Simulation summary

Calculations on MoNBr3/β-Mo2N(001) (mixed Mo/N termination) with r²SCAN+rVV10//rev-vdW-DF2 (remark: the same calculation in rev-vdW-DF2 missed its lab check) yield a formation energy w.r.t. Mo(s) + HBr(g) + NH3(g) + H2(g) of -5.88 eV. With rev-vdW-DF2, we obtain for Ta(CH3C(CH2)(CH3)N) adsorbed on N-terminated ε-TaN(10-11) (remark: this method missed its lab check) a formation energy w.r.t. Ta(s) + CH4(g) + NH3(g) + H2(g) of 1.89 eV.